Simulation summary

compound & space group & case & functional & remark & result \\
\hline
gaseous LaCl2(OMe) & - & name: dichloro(methoxo)lanthanum & r²SCAN-D4//ωB97X-D3(BJ) & not checked against measurements & vertical ionization energy 9.46 eV; adiabatic ionization energy 9.14 eV; vertical electron affinity 1.00 eV; adiabatic electron affinity 1.06 eV; anion vertical detachment energy 1.18 eV \\
formation of the Bi(SiH$_3$)⁺/SiH$_3$⁻ ion pair in electron collisions with free Bi(SiH$_3$)$_2$ molecules & - & - & B2GP-PLYP-D3(BJ)//ωB97X-D3(BJ) & not checked against measurements & thermochemical threshold energy at 0 K 8.29 eV \\
Ta & Im-3m, cubic & boron atoms inserted at random interstitial positions, 3.0 defects per 100 lattice sites & DFT-PBEsol & - & root-mean-square displacement of the atoms from their lattice sites 0.14 Å; largest principal strain against the perfect crystal at equal volume (in any cell, uncertain by up to 2 points) 0.5 %; mean number of Ta neighbors of an interstitial 6 \\
pyrrole adsorbed on dried amorphous SiO2, with strained, exposed Si and 1.4 free OH per nm² & - & coverage 0.69 per nm², intact & ωB97M-V//r²SCAN+rVV10 & the same calculation in r2SCAN+rVV10 missed its lab check; one small patch, and a learned potential made the glass; the surface is metastable, as it has a lower form & adsorption energy (negative if bound) -0.84 eV \\
Si$_3$N$_4$ & - & knocked-on silicon atom, beta-Si$_3$N$_4$ lattice, 182-atom simulation box at 0 K, single 39.1 eV recoil event from a site 4-fold coordinated by N, roughly 3° off [11-20], 25° off head-on with a bonded neighbor, N atom 1.6 Å along and 0.7 Å off the launch line & r²SCAN molecular dynamics & - & potential energy over the perfect crystal's (at 3.43 fs) 7.68 eV; potential energy over the perfect crystal's (at 4.84 fs) 12.75 eV; potential energy over the perfect crystal's (at 7.18 fs) 11.91 eV; potential energy over the perfect crystal's (at 11.37 fs) 15.48 eV; potential energy over the perfect crystal's (at 16.87 fs) 21.64 eV; potential energy over the perfect crystal's (at 24.65 fs) 26.66 eV \\
clean (-111) surface of monoclinic ZrO$_2$ & - & ordered monolayer of the sulfonic acid C12H26O3S (R-SO3H → RSO3* + H*, R = dodecyl, H* on a surface anion), 2-molecule cell, 4.51 molecules/nm² & optB88-vdW on rev-vdW-DF2 geometries & this kind of calculation missed its lab check; such changes were mostly too negative & change in work function on coating (the step in the vacuum level, with no band bending) -0.43 eV \\
amorphous In2O3 & - & In atom (bonded to 5 O; 3.24 Å from the defect) at an O vacancy holding one H (charge +1; as H on metal; the missing O was bonded to 4 In; nearest metals In at 2.2 Å, In at 2.2 Å, In at 2.4 Å, In at 2.6 Å and In at 3.6 Å) & DFT (r2SCAN) & such values missed their lab check, which had only other elements; a learned potential made the glass; includes a lasting rearrangement of the glass & quadrupole coupling C_Q of ¹¹⁵In 203 MHz; field-gradient asymmetry η 0.56 \\
free-standing (110) slab of polar orthorhombic (Pca21) HfO$_2$ with 8 cation layers & - & polar axis: c, biaxial strain: -1.5%, adsorbates: none & LDA on r²SCAN+rVV10 geometries & not checked against measurements & surface energy (mean of both faces, relative to the equally strained crystal) 1.96 J/m²; energy relative to the bulk monoclinic (P21/c) phase without strain 590.2 meV per cation; energy of the equally strained crystal that it was cut from relative to the bulk monoclinic (P21/c) phase without strain 48.9 meV per cation; magnitude of the difference between its faces' vacuum levels 0.01 eV \\